| Formula | Case | Method | Remark | Result |
|---|---|---|---|---|
| TiO2:Hf (rutile, 3 Hf_Ti in 8 f.u.) | one quasi-random cell, stress-free, space group Imm2, the ideal rutile cell's axes a ≤ b, single domain at 0 K and fixed strain | r²SCAN+rVV10 with PBEsol's Born charges and ε∞ | this method missed its lab check; the cell is polar, so this may be a frozen ferroelectric's response; undoped rutile TiO2 comes out much too soft | orientationally averaged static dielectric constant 64.9; static k-value in the a direction 58.5; static permittivity in the b direction 58.5; static relative permittivity along the c axis 77.7 |
| polar orthorhombic (Pca21) HfO2 with Pr on 6.25% of the cation sites and compensating vacancies on 1.56% of the O sites | fully relaxed Hf30Pr2O63 supercell, one special quasi-random structure | r2SCAN | - | average clamped static dielectric constant 22.5; εaa(0) at fixed strain, a being the long axis 19.9; κ along b (static, fixed strain) 23.9; clamped static relative permittivity along the polar axis c 23.6 |
| t-Hf0.5Zr0.5O2:Ga (P42/nmc) with 6.25% Ga on the cation sublattice and 1.56% charge-compensating V_O on the O sublattice | on a (111) polar-phase template at 0% epitaxial strain, in its own energetically favored orientation, one Hf15Zr15Ga2O63 quasirandom configuration | LDA | the same calculation in r2SCAN+rVV10 missed its lab check; linear only in small fields | average clamped static dielectric constant 41.5; out-of-plane static permittivity at fixed strain, fourfold axis about 55° from the film normal 39.9; minimum principal value of the static relative permittivity tensor at fixed strain 19.9; intermediate principal static dielectric constant at constant strain 52.1; largest eigenvalue of the static dielectric tensor at fixed strain 52.6 |
| monoclinic (P21/c) ZrO2 with Al on 3.12% and Y on 3.12% of cation sites and compensating vacancies on 1.56% of O sites | fully relaxed Zr30AlYO63 supercell, one special quasi-random structure | LDA | - | average clamped static dielectric constant 19.4; minimum principal value of the static relative permittivity tensor at fixed strain 16.4; intermediate principal static dielectric constant at constant strain 20.3; largest eigenvalue of the static dielectric tensor at fixed strain 21.5 |
| Sn-doped polar orthorhombic HfO2 (Pca2₁) with Sn on 6.25% of cation sites | (001) film, +2% biaxial strain, one Hf30Sn2O64 SQS | PBEsol | not checked against measurements | average clamped static dielectric constant 24.8; εzz^S (static, z along the film normal) 25.3; average ion-clamped dielectric constant ε∞ 5.12; εaa(0) at fixed strain, a being the long axis 20.6; κ along b (static, fixed strain) 28.5; clamped static relative permittivity along the polar axis c 25.3 |
| anatase-phase TiO2 in which 2 Y and 1 W replace Ti atoms in a cell of 8 formula units | lowest in energy of the arrangements tried, relaxed to σij = 0, P1 space group, ideal anatase frame with a ≤ b, one domain, fixed-strain response at 0 K | PBEsol | the same calculation in r2SCAN+rVV10 missed its lab check; the anatase cell is partly reconstructed; functionals disagree over twofold along one direction; the cell is polar, so this may be a frozen ferroelectric's response | orientationally averaged static dielectric constant 30.4; static k-value in the a direction 33.9; static permittivity in the b direction 39.7; static relative permittivity along the c axis 17.6 |
| Cd-doped m-ZrO2 (P21/c), 3.12 cat% Cd, with 1.56% compensating O vacancies | fully relaxed Zr31CdO63 supercell, one special quasi-random structure | HSE06 | - | average clamped static dielectric constant 19.2; minimum principal value of the static relative permittivity tensor at fixed strain 16.3; intermediate principal static dielectric constant at constant strain 20.0; largest eigenvalue of the static dielectric tensor at fixed strain 21.2 |
| In-substituted anatase TiO2 with 2 In on the Ti sublattice and 1 vacancy on the O sublattice per 12 f.u. | lowest in energy of the arrangements tried, relaxed to σij = 0, P1 space group, ideal anatase frame with a ≤ b, one domain, fixed-strain response at 0 K | LDA | the same calculation in r2SCAN+rVV10 missed its lab check | orientationally averaged static dielectric constant 33.6; static k-value in the a direction 35.6; static permittivity in the b direction 43.6; static relative permittivity along the c axis 21.4 |
| SrTiO3 crystallized in a perovskite lattice | (111) film clamped to the lattice of SrNbO3, space group Cc, pseudocubic axes a ≤ b ≤ c, single domain at 0 K and fixed strain | PBEsol | the same calculation in r2SCAN+rVV10 missed its lab check; the cell is polar, so this may be a frozen ferroelectric's response; omits the quantum motion that keeps real SrTiO3 non-polar | orientationally averaged static dielectric constant 85.5; static out-of-plane permittivity 60.1; static k-value in the a direction 56.8; static permittivity in the b direction 98.3; static relative permittivity along the c axis 101 |
| Ga-doped m-HfO2 (P21/c), 18.8 cat% Ga, with 4.69% compensating O vacancies | fully relaxed Hf26Ga6O61 supercell, one special quasi-random structure | HSE06 | - | average clamped static dielectric constant 16.3; minimum principal value of the static relative permittivity tensor at fixed strain 14.8; intermediate principal static dielectric constant at constant strain 16.8; largest eigenvalue of the static dielectric tensor at fixed strain 17.4 |
| monoclinic (P21/c) ZrO2 with Al on 12.5% of the cation sites and compensating vacancies on 3.12% of the O sites, with the dopants filling adjacent cation planes in turn, normal to the polar phase's a axis | Zr28Al4O62 supercell, zero stress | r²SCAN+rVV10 | - | average clamped static dielectric constant 19.1; minimum principal value of the static relative permittivity tensor at fixed strain 15.7; intermediate principal static dielectric constant at constant strain 20.0; largest eigenvalue of the static dielectric tensor at fixed strain 21.6 |
| monoclinic (P21/c) Hf0.5Zr0.5O2 with Sn on 6.25% of the cation sites | stress-free, one quasi-random Hf15Zr15Sn2O64 cell | r2SCAN | - | average clamped static dielectric constant 18.7; minimum principal value of the static relative permittivity tensor at fixed strain 15.4; intermediate principal static dielectric constant at constant strain 19.5; largest eigenvalue of the static dielectric tensor at fixed strain 21.3 |
| La:HfO2, monoclinic P21/c, with La on 6.25% of cation sites, compensating V_O on 1.56% and uncompensated V_O on 1.56% of O sites | fully relaxed Hf30La2O62 supercell, one special quasi-random structure | PBEsol | not checked against measurements; the gap is narrow, which makes responses unsure | average clamped static dielectric constant 20.2; average ion-clamped dielectric constant ε∞ 5.71; minimum principal value of the static relative permittivity tensor at fixed strain 16.4; intermediate principal static dielectric constant at constant strain 20.6; largest eigenvalue of the static dielectric tensor at fixed strain 23.5 |
| monoclinic (P21/c) ZrO2 with Al on 6.25% of the cation sites and Ta on 6.25% of the cation sites | stress-free, one quasi-random Zr28Al2Ta2O64 cell | LDA | - | average clamped static dielectric constant 19.7; minimum principal value of the static relative permittivity tensor at fixed strain 16.3; intermediate principal static dielectric constant at constant strain 20.6; largest eigenvalue of the static dielectric tensor at fixed strain 22.3 |
| BaZrO3 crystallized in a perovskite lattice | (001) thin film, -1% in-plane biaxial strain, I4/mcm, pseudocubic setting with a ≤ b, single domain, clamped cell, 0 K | PBEsol | not checked against measurements | orientationally averaged static dielectric constant 48.0; static out-of-plane permittivity 54.7; static k-value in the a direction 44.7; static permittivity in the b direction 44.7; static relative permittivity along the c axis 54.7 |
| SrTiO3 in the perovskite structure with 1 La and 1 Al substituting for Sr and Ti, respectively, per 4 f.u. | minimum-energy arrangement among those tried, (001) film, biaxial in-plane strain = +2%, P1, pseudocubic coordinates with a ≤ b, monodomain, strain clamped, T = 0 K | r²SCAN+rVV10 with PBEsol's Born charges and ε∞ | this method missed its lab check; functionals disagree on how polar it is; for one orientation of the dopants; the cell is polar, so this may be a frozen ferroelectric's response; omits the quantum motion that keeps real SrTiO3 non-polar | orientationally averaged static dielectric constant 141; static out-of-plane permittivity 51.5; static k-value in the a direction 146; static permittivity in the b direction 227; static relative permittivity along the c axis 51.5 |
| tetragonal (P42/nmc) ZrO2 with N on 1.56% of the anion sites and F on 1.56% of the anion sites | stress-free, Zr32O62NF cell | HSE06 | the same calculation in r2SCAN+rVV10 missed its lab check | average clamped static dielectric constant 56.8; minimum principal value of the static relative permittivity tensor at fixed strain 18.7; intermediate principal static dielectric constant at constant strain 70.6; largest eigenvalue of the static dielectric tensor at fixed strain 81.1 |
| Co-doped m-HfO2 (P21/c), 9.38 cat% Co, with 4.69% compensating O vacancies | fully relaxed Hf29Co3O61 supercell, one special quasi-random structure | PBEsol | - | average clamped static dielectric constant 17.4; minimum principal value of the static relative permittivity tensor at fixed strain 15.3; intermediate principal static dielectric constant at constant strain 18.2; largest eigenvalue of the static dielectric tensor at fixed strain 18.9 |
| polar orthorhombic (Pca21) HfO2 with Y on 6.25% of the cation sites and compensating vacancies on 1.56% of the O sites | (111) film, +3% biaxial strain, one Hf30Y2O63 SQS | PBEsol | not checked against measurements | average clamped static dielectric constant 29.0; εzz^S (static, z along the film normal) 26.6; average ion-clamped dielectric constant ε∞ 5.03; εaa(0) at fixed strain, a being the long axis 21.8; κ along b (static, fixed strain) 30.5; clamped static relative permittivity along the polar axis c 34.6 |
| polar orthorhombic (Pca21) HfO2 with Y on 12.5% of the cation sites and compensating vacancies on 3.12% of the O sites | fully relaxed Hf28Y4O62 supercell, one special quasi-random structure | LDA | - | average clamped static dielectric constant 22.7; εaa(0) at fixed strain, a being the long axis 19.7; κ along b (static, fixed strain) 23.0; clamped static relative permittivity along the polar axis c 25.5 |
| rutile TiO2 with 1 Zn for Ti and 2 F for O in 8 formula units | lowest arrangement found, stress-free, space group C2/m, the ideal rutile cell's axes a ≤ b, single domain at 0 K and fixed strain | LDA | the same calculation in r2SCAN+rVV10 missed its lab check; undoped rutile TiO2 comes out much too soft | orientationally averaged static dielectric constant 88.4; static k-value in the a direction 87.5; static permittivity in the b direction 87.5; static relative permittivity along the c axis 90.2 |
| tetragonal HfO2 in P42/nmc with Sc at 6.25% of the cation sites, compensating O vacancies at 1.56% and non-compensating O vacancies at 1.56% of the O sites | fully relaxed Hf30Sc2O62 supercell, one special quasi-random structure | LDA | the same calculation in r2SCAN+rVV10 missed its lab check; the tetragonal cell is distorted, and is tetragonal only on average | average clamped static dielectric constant 31.5; minimum principal value of the static relative permittivity tensor at fixed strain 20.8; intermediate principal static dielectric constant at constant strain 31.6; largest eigenvalue of the static dielectric tensor at fixed strain 42.2 |
| barium and molybdenum co-doped HfO2, monoclinic P21/c polymorph, 6.25% and 6.25% of cation sites respectively | fully relaxed Hf28Ba2Mo2O64 supercell, one special quasi-random structure | LDA | - | average clamped static dielectric constant 22.2; minimum principal value of the static relative permittivity tensor at fixed strain 18.0; intermediate principal static dielectric constant at constant strain 22.1; largest eigenvalue of the static dielectric tensor at fixed strain 26.4 |
| Ba-substituted perovskite SrTiO3 (3 Ba on Sr sites per 4 formula units) | lowest arrangement found, (001) film clamped to the lattice of SrVO3, space group P4mm, pseudocubic axes a ≤ b, single domain at 0 K and fixed strain | LDA | the same calculation in r2SCAN+rVV10 missed its lab check; functionals give different forms of the perovskite cell; for one orientation of the dopants; the cell is polar, so this may be a frozen ferroelectric's response; omits the quantum motion that keeps real SrTiO3 non-polar | orientationally averaged static dielectric constant 39.3; static out-of-plane permittivity 20.9; static k-value in the a direction 48.6; static permittivity in the b direction 48.6; static relative permittivity along the c axis 20.9 |
| t-HfO2:Gd (P42/nmc) with 6.25% Gd on the cation sublattice and 1.56% charge-compensating V_O on the O sublattice | on a (001) polar-phase template at 0% epitaxial strain, in its own energetically favored orientation, one Hf30Gd2O63 quasirandom configuration | PBEsol | the same calculation in r2SCAN+rVV10 missed its lab check; the tetragonal cell is distorted, and is tetragonal only on average | average clamped static dielectric constant 30.6; clamped out-of-plane static dielectric constant with the c axis lying in the film plane 32.9; minimum principal value of the static relative permittivity tensor at fixed strain 22.2; intermediate principal static dielectric constant at constant strain 29.7; largest eigenvalue of the static dielectric tensor at fixed strain 39.9 |
| monoclinic (P21/c) ZrO2 with Ga on 12.5% of the cation sites and compensating vacancies on 3.12% of the O sites | clamped to the polar phase's (111) plane at -2% biaxial strain, in its own lowest orientation, one quasi-random Zr28Ga4O62 cell | r2SCAN | not checked against measurements; the monoclinic phase is strongly distorted | average clamped static dielectric constant 21.9; static out-of-plane κ at fixed strain, long axis ≈55° and twofold axis ≈55° from the film normal, normal within its acute angle 20.7; average ion-clamped dielectric constant ε∞ 4.69; minimum principal value of the static relative permittivity tensor at fixed strain 16.5; intermediate principal static dielectric constant at constant strain 21.6; largest eigenvalue of the static dielectric tensor at fixed strain 27.6 |
| RP-structured Sr4Ti3O10 | (001) film at -1% biaxial strain, space group Cmce, the ideal Ruddlesden-Popper cell's axes a ≤ b, single domain at 0 K and fixed strain | r²SCAN+rVV10 with PBEsol's Born charges and ε∞ | this method missed its lab check | orientationally averaged static dielectric constant 92.6; static out-of-plane permittivity 42.8; static k-value in the a direction 118; static permittivity in the b direction 118; static relative permittivity along the c axis 42.8 |
| polar orthorhombic (Pca21) ZrO2 with Mg on 6.25% of the cation sites and compensating vacancies on 3.12% of the O sites | fully relaxed Zr30Mg2O62 supercell, one special quasi-random structure | PBEsol | linear only in small fields | average clamped static dielectric constant 28.2; εaa(0) at fixed strain, a being the long axis 21.7; κ along b (static, fixed strain) 27.9; clamped static relative permittivity along the polar axis c 35.0 |
| polar orthorhombic (Pca21) Hf0.5Zr0.5O2 with Ce on 6.25% of the cation sites | (001) film at -1% biaxial strain, one quasi-random Hf15Zr15Ce2O64 cell | r²SCAN+rVV10 | not checked against measurements | average clamped static dielectric constant 23.2; εzz^S (static, z along the film normal) 25.0; average ion-clamped dielectric constant ε∞ 5.04; εaa(0) at fixed strain, a being the long axis 20.3; κ along b (static, fixed strain) 24.4; clamped static relative permittivity along the polar axis c 25.0 |
| t-phase HfO2 (space group P42/nmc) | cell relaxed to zero stress | LDA | the same calculation in r2SCAN+rVV10 missed its lab check; functionals disagree widely | average clamped static dielectric constant 56.2; minimum principal value of the static relative permittivity tensor at fixed strain 18.1; intermediate principal static dielectric constant at constant strain 74.1; largest eigenvalue of the static dielectric tensor at fixed strain 76.4 |
| Ca-doped m-HfO2 (P21/c), 3.12 cat% Ca, with 1.56% compensating O vacancies | on a (001) polar-phase template at 0% epitaxial strain, in its own energetically favored orientation, one Hf31CaO63 quasirandom configuration | r²SCAN+rVV10 | not checked against measurements | average clamped static dielectric constant 17.1; out-of-plane static permittivity at fixed strain, long axis along the film normal and twofold axis in plane 14.6; average ion-clamped dielectric constant ε∞ 4.54; minimum principal value of the static relative permittivity tensor at fixed strain 14.2; intermediate principal static dielectric constant at constant strain 18.3; largest eigenvalue of the static dielectric tensor at fixed strain 18.7 |
| P42/nmc tetragonal Hf0.5Zr0.5O2 containing 3.12% lutetium and 3.12% tantalum on the metal sites | fully relaxed Hf15Zr15LuTaO64 supercell, one special quasi-random structure | r2SCAN | the same calculation in r2SCAN+rVV10 missed its lab check; functionals disagree widely | average clamped static dielectric constant 93.8; minimum principal value of the static relative permittivity tensor at fixed strain 18.1; intermediate principal static dielectric constant at constant strain 109.1; largest eigenvalue of the static dielectric tensor at fixed strain 154.3 |